Simulation summary

Task: estimate the PBEsol on r2SCAN+rVV10 geometries result for the 6-cation-layer unsupported (101) slab of anatase TiO$_{2}$ (space group I41/amd) (unterminated 2×1 slab cell, 39 Å², 1 Ce replacing Ti, dopants in the middle of the slab) (remark: not checked against measurements).
Answer: solution energy (taking up fluorite CeO2 and giving off rutile TiO2) 1.903 eV per Ce and absolute change in vacuum-level offset upon doping 0.03 eV

Q: What does r2SCAN+rVV10 give for an unsupported 6-cation-layer (100) slab cleaved from ferroelectric o-HfO$_{2}$ (Pca21) (polar along c, bare 1×2 cell, Ce-doped (1 Ce for Hf per 51 Å² cell), dopants at the outermost cation layer) (remark: not checked against measurements; includes a lasting rearrangement of the host)?
A: The solution energy per Ce, taking up fluorite CeO$_{2}$ and giving off monoclinic HfO$_{2}$ is -0.329 eV per Ce and the change in the vacuum level difference across the slab relative to the undoped slab (surface closer to the dopants minus surface farther away) is -0.39 eV.

Task: estimate the one-shot HSE06 on r2SCAN+rVV10 orbitals and geometries result for an unsupported ($\bar{1}$11) nanosheet comprising 6 cationic layers of m-ZrO$_{2}$ (P21/c) (bare surfaces, 1 Ce at Zr sites per 44 Å² cell, dopants in the cation layer just below the surface) (remark: not checked against measurements).
Answer: solution energy per Ce, taking up fluorite CeO$_{2}$ and giving off monoclinic ZrO$_{2}$ 0.693 eV per Ce